tetragonal SrTiO$_3$, W atom occupying a Ti lattice site, charge +1, spin 1/2, about C1 symmetry, nucleus: W with 6 O at 1.88 to 1.97 Å, part of the defect and with the most spin by HSE06 (remark: transition-metal guests' couplings missed their lab check; much of the isotropic part may be the PAW potential's error; the PAW potential made test molecules' isotropic parts too large; some of the distortion may be the host's own; the orbital term is left out, and may be large; the isotropic part lacks core polarization; in a test radical the isotropic part was over 25% off the all-electron value) -> tungsten-183 principal hyperfine parameter of least magnitude -87.7 MHz, ¹⁸³W hyperfine tensor principal value of intermediate magnitude -88.1 MHz, largest-magnitude principal value of the ¹⁸³W hyperfine tensor -152 MHz
baddeleyite-type HfO$_2$, Sr–W defect pair (Sr$_{\mathrm{Hf}}$–W$_{\mathrm{Hf}}$), charge -1, spin 1/2, about C1 symmetry, nucleus: W with 7 O at 1.88 to 2.23 Å, part of the defect and with the most spin by HSE06 (remark: transition-metal guests' couplings missed their lab check; much of the isotropic part may be the PAW potential's error; the PAW potential made test molecules' isotropic parts too large; the orbital term is left out, and may be large; the isotropic part lacks core polarization; in a test radical the isotropic part was over 25% off the all-electron value) -> tungsten-183 principal hyperfine parameter of least magnitude -119 MHz, ¹⁸³W hyperfine tensor principal value of intermediate magnitude -172 MHz, largest-magnitude principal value of the ¹⁸³W hyperfine tensor -242 MHz